hybrid DFT (HSE06) run on monoclinic HZO (Pc, monoclinic), V_O–V_O complex, polar orthorhombic phase, Hf and Zr in alternate (001) planes, charge -1, spin 1/2, on the O site with 2 Hf and 2 Zr at a mean 2.19 Å and the O site with 2 Hf and 2 Zr at a mean 2.19 Å, about C1 symmetry, nucleus: Zr with 5 O at 2.12 to 2.28 Å, with the most spin (remark: not checked against measurements; this charge is never the stable one) finished: quadrupolar coupling constant of ⁹¹Zr = -25.0 MHz, η = 0.67
r²SCAN on HSE06 geometries run on monoclinic zirconia (P21/c, monoclinic), H_i, charge 0, spin 1/2, about C1 symmetry, nucleus: Zr with 7 O at 2.05 to 2.29 Å, 3.32 Å from the atom with the most spin (remark: not checked against measurements; this charge is never the stable one) finished: quadrupolar coupling constant of ⁹¹Zr = -21.5 MHz